First-principles data

Mg2HgS3 in Fdd2; phonons at Γ and the response to a field (r2SCAN+rVV10); low-frequency dielectric constant used as input to AMSET: 9.2; ħω_po: 29 meV
InSiSe3 in #162; phonons at Γ and the response to a field (r2SCAN+rVV10); low-frequency dielectric constant used as input to AMSET: 13.2; ħω_po: 23 meV
chalcopyrite SnBeP2, temperature: 300, bands: hse06, carriers: holes, doping: 19; phonons at Γ and the response to a field (r2SCAN); low-frequency dielectric constant used as input to AMSET: 11.8; ħω_po: 39 meV
Cu2SiSe3 in #9; phonons at Γ and the response to a field (r2SCAN+rVV10); low-frequency dielectric constant used as input to AMSET: 12.0; ħω_po: 34 meV